Simulation summary

[PET-OMAD-S (machine-learned potential)] monoclinic WSi3C4 (space group Cm, #8): volume = 11 Å3/atom
[r²SCAN] monoclinic Pd2Zn3Al2 (space group C2/m, #12): volume = 14 Å3/atom
[SevenNet-0 (machine-learned potential)] cubic Co8Mn3AlGa4 (space group Pm-3m, #221): volume = 12 Å3/atom
[r²SCAN] hexagonal Na3LiB4C4 (space group P-6m2, #187): volume = 9 Å3/atom
[MACE-MPA-0 (machine-learned potential)] orthorhombic CrMn2C (space group Cmcm, #63): volume = 9 Å3/atom
[PET-OMAD-S+D3(BJ) (machine-learned potential)] cubic Hf6In2S (space group Fm-3m, #225): volume = 20 Å3/atom
[HSE] tetragonal Ra2TeH2 (space group I4/mmm, #139): volume = 29 Å3/atom
[PET-OMat-S (machine-learned potential)] LaPd4In2 (space group I4/mmm): volume = 20 Å3/atom